Simulation summary

Al vacancy in Ni2Al3 (space group P-3m1) was studied in PBEsol + transition-state theory with r2SCAN vibrations (remark: the same calculation in r2SCAN missed its lab check on diffusion in compounds), where its log₁₀(Dd / cm² s⁻¹) of the defect itself at 300 °C, perpendicular to the c axis equals -8.1.
Within PBEsol + transition-state theory with r2SCAN vibrations, a missing Al atom in Al2Ti (space group Cmmm) (in the setting with a < b) (remark: the same calculation in r2SCAN missed its lab check on diffusion in compounds) is found to have a log₁₀ of the defect's own diffusivity parallel to b (cm²/s, not multiplied by defect concentration) at 300 °C of -14.7.